First-principles data

crystal	space group	case	theory	result
BeBr2	Ibam	-1.2% uniaxial strain along [001]	LDA	strain energy 0.682 meV/atom; σ (uniaxial, tension positive) -0.627 GPa
NaLiTaNbO6	R3	+1.5% biaxial strain in the (0001) plane	PBEsol	out-of-plane strain ε_⊥ for the (0001) orientation -0.791 %